DFT results

Calculations on a-BCN:H (49 at.% B, 24 at.% C, 10 at.% N and 17 at.% H, mass density 2.634 g cm⁻³) with r2SCAN+rVV10 (remark: a learned potential made the glass; the glass is under strong stress) yield a harmonic lattice specific heat C$_V$ at 100 K of 0.127 kJ/(kg K), a harmonic lattice specific heat C$_V$ at 150 K of 0.309 kJ/(kg K), a harmonic lattice specific heat C$_V$ at 200 K of 0.525 kJ/(kg K), a harmonic lattice specific heat C$_V$ at 250 K of 0.746 kJ/(kg K), a harmonic lattice specific heat C$_V$ at room temperature of 0.956 kJ/(kg K) and a harmonic lattice specific heat C$_V$ at 400 K of 1.31 kJ/(kg K).
Calculations on a-Ge$_{24.2}$La$_{1.7}$Te$_{7.7}$O$_{66.4}$ with r2SCAN+rVV10 (remark: a learned potential made the glass) yield a harmonic lattice specific heat C$_V$ at 500 K of 0.537 kJ/(kg K) and a harmonic lattice specific heat C$_V$ at 600 K of 0.559 kJ/(kg K).
Calculations on a-Al$_{24}$Y$_{8.1}$Hf$_{6.6}$O$_{61.3}$ with r2SCAN+rVV10 (remark: a learned potential made the glass) yield a harmonic lattice specific heat C$_V$ at 100 K of 0.172 kJ/(kg K), a harmonic lattice specific heat C$_V$ at 150 K of 0.278 kJ/(kg K), a harmonic lattice specific heat C$_V$ at 200 K of 0.367 kJ/(kg K), a harmonic lattice specific heat C$_V$ at 250 K of 0.437 kJ/(kg K), a harmonic lattice specific heat C$_V$ at room temperature of 0.492 kJ/(kg K) and a harmonic lattice specific heat C$_V$ at 400 K of 0.565 kJ/(kg K).
Calculations on a-Si$_{19.5}$B$_{8.6}$Li$_7$Al$_{3.9}$O$_{61.1}$ with r2SCAN+rVV10 (remark: a learned potential made the glass) yield a harmonic lattice specific heat C$_V$ at 500 K of 1.10 kJ/(kg K) and a harmonic lattice specific heat C$_V$ at 600 K of 1.17 kJ/(kg K).
With r2SCAN meta-GGA, we obtain for iron-cobalt-tantalum-boron amorphous alloy (55 at.% Fe, 24 at.% Co, 5 at.% Ta and 16 at.% B) (remark: a learned potential made the glass) a harmonic lattice specific heat C$_V$ at 500 K of 0.424 kJ/(kg K) and a harmonic lattice specific heat C$_V$ at 600 K of 0.431 kJ/(kg K).
With r2SCAN+rVV10, we obtain for amorphous Al61Hf18Si14Zr7 oxide (remark: a learned potential made the glass) a harmonic lattice specific heat C$_V$ at 100 K of 0.167 kJ/(kg K), a harmonic lattice specific heat C$_V$ at 150 K of 0.280 kJ/(kg K), a harmonic lattice specific heat C$_V$ at 200 K of 0.377 kJ/(kg K), a harmonic lattice specific heat C$_V$ at 250 K of 0.456 kJ/(kg K), a harmonic lattice specific heat C$_V$ at room temperature of 0.518 kJ/(kg K) and a harmonic lattice specific heat C$_V$ at 400 K of 0.604 kJ/(kg K).
With r2SCAN+rVV10, we obtain for amorphous silicon-nitrogen-oxygen (81 at.% Si, 12 at.% N and 7 at.% O, mass density 2.475 g cm⁻³) (remark: a learned potential made the glass) a harmonic lattice specific heat C$_V$ at 500 K of 0.860 kJ/(kg K) and a harmonic lattice specific heat C$_V$ at 600 K of 0.891 kJ/(kg K).
With r2SCAN+rVV10, we obtain for amorphous Si77B23 oxynitride with 23% N (remark: a learned potential made the glass) a harmonic lattice specific heat C$_V$ at 500 K of 1.01 kJ/(kg K) and a harmonic lattice specific heat C$_V$ at 600 K of 1.09 kJ/(kg K).
Calculations on a-Zn$_{22.2}$In$_{12.9}$Ga$_{9.3}$O$_{55.6}$ with r2SCAN+rVV10 (remark: a learned potential made the glass) yield a harmonic lattice specific heat C$_V$ at 500 K of 0.507 kJ/(kg K) and a harmonic lattice specific heat C$_V$ at 600 K of 0.521 kJ/(kg K).
With r2SCAN+rVV10, we obtain for a-In$_{15.7}$Zn$_{12.9}$Sn$_{11.7}$O$_{59.8}$ (remark: a learned potential made the glass) a harmonic lattice specific heat C$_V$ at 100 K of 0.177 kJ/(kg K), a harmonic lattice specific heat C$_V$ at 150 K of 0.257 kJ/(kg K), a harmonic lattice specific heat C$_V$ at 200 K of 0.317 kJ/(kg K), a harmonic lattice specific heat C$_V$ at 250 K of 0.362 kJ/(kg K), a harmonic lattice specific heat C$_V$ at room temperature of 0.393 kJ/(kg K) and a harmonic lattice specific heat C$_V$ at 400 K of 0.432 kJ/(kg K).
With r2SCAN+rVV10, we obtain for amorphous C38Si38H24 at 2.109 g/cm³ (remark: a learned potential made the glass) a harmonic lattice specific heat C$_V$ at 100 K of 0.185 kJ/(kg K), a harmonic lattice specific heat C$_V$ at 150 K of 0.365 kJ/(kg K), a harmonic lattice specific heat C$_V$ at 200 K of 0.542 kJ/(kg K), a harmonic lattice specific heat C$_V$ at 250 K of 0.702 kJ/(kg K), a harmonic lattice specific heat C$_V$ at room temperature of 0.837 kJ/(kg K) and a harmonic lattice specific heat C$_V$ at 400 K of 1.04 kJ/(kg K).
Calculations on a-SiB$_{0.186}$C$_{0.243}$ (mass density 2.531 g cm⁻³) with r2SCAN+rVV10 (remark: a learned potential made the glass) yield a harmonic lattice specific heat C$_V$ at 100 K of 0.262 kJ/(kg K), a harmonic lattice specific heat C$_V$ at 150 K of 0.439 kJ/(kg K), a harmonic lattice specific heat C$_V$ at 200 K of 0.580 kJ/(kg K), a harmonic lattice specific heat C$_V$ at 250 K of 0.688 kJ/(kg K), a harmonic lattice specific heat C$_V$ at room temperature of 0.769 kJ/(kg K) and a harmonic lattice specific heat C$_V$ at 400 K of 0.875 kJ/(kg K).
Calculations on a-Sn$_{16.8}$Ga$_{12.5}$In$_{7.3}$O$_{63.4}$ with r2SCAN+rVV10 (remark: a learned potential made the glass) yield a harmonic lattice specific heat C$_V$ at 500 K of 0.471 kJ/(kg K) and a harmonic lattice specific heat C$_V$ at 600 K of 0.487 kJ/(kg K).
With r2SCAN meta-GGA, we obtain for zirconium-nickel-copper amorphous alloy (62 at.% Zr, 21 at.% Ni and 17 at.% Cu) (remark: a learned potential made the glass) a harmonic lattice specific heat C$_V$ at 500 K of 0.307 kJ/(kg K) and a harmonic lattice specific heat C$_V$ at 600 K of 0.309 kJ/(kg K).
Calculations on a-Si$_{28.1}$Zr$_{7.7}$Ca$_{2.7}$O$_{35.6}$N$_{25.8}$ with r2SCAN+rVV10 (remark: a learned potential made the glass) yield a harmonic lattice specific heat C$_V$ at 100 K of 0.205 kJ/(kg K), a harmonic lattice specific heat C$_V$ at 150 K of 0.333 kJ/(kg K), a harmonic lattice specific heat C$_V$ at 200 K of 0.442 kJ/(kg K), a harmonic lattice specific heat C$_V$ at 250 K of 0.534 kJ/(kg K), a harmonic lattice specific heat C$_V$ at room temperature of 0.609 kJ/(kg K) and a harmonic lattice specific heat C$_V$ at 400 K of 0.720 kJ/(kg K).
Calculations on a-Zr$_{22.2}$Mg$_{16.7}$O$_{61.1}$ with r2SCAN+rVV10 (remark: a learned potential made the glass) yield a harmonic lattice specific heat C$_V$ at 100 K of 0.198 kJ/(kg K), a harmonic lattice specific heat C$_V$ at 150 K of 0.325 kJ/(kg K), a harmonic lattice specific heat C$_V$ at 200 K of 0.425 kJ/(kg K), a harmonic lattice specific heat C$_V$ at 250 K of 0.499 kJ/(kg K), a harmonic lattice specific heat C$_V$ at room temperature of 0.552 kJ/(kg K) and a harmonic lattice specific heat C$_V$ at 400 K of 0.618 kJ/(kg K).